F impurity at the Σ9 (221)[1-10] symmetric tilt grain boundary in face-centered cubic Cu, most stable site, one solute atom per 0.77 nm² by r²SCAN => shortest F-Cu distance from the solute 2.03 Å, net Bader charge of the F solute -0.76 e, Voronoi cell volume of the F solute 12.5 Å3